Computed values

With HSE06, we obtain for a vacancy on the O sublattice of indium gallium zinc oxide (space group R3m) (ordered model, (1 Zn + 3 In)-coordinated O site, charge +2) (remark: its small supercell probably lowers the symmetry; a lower structure may have been missed; this charge state may not be the stable one) a distance from the vacancy to the nearest Zn atom of 2.33 Å, a radial distance r from the vacancy site to each of the 2 nearest In atoms of 2.41 Å and a 3rd shortest vacancy–In distance of 2.42 Å. Calculations on a vacancy on the O sublattice of wurtzite zinc oxide (neutral) with r2SCAN (remark: a lower structure may have been missed; this charge state may not be the stable one) yield a distance from the vacancy to the nearest Zn atom of 1.72 Å and a vacancy–Zn distance (2nd to 4th nearest Zn atoms) of 1.75 Å.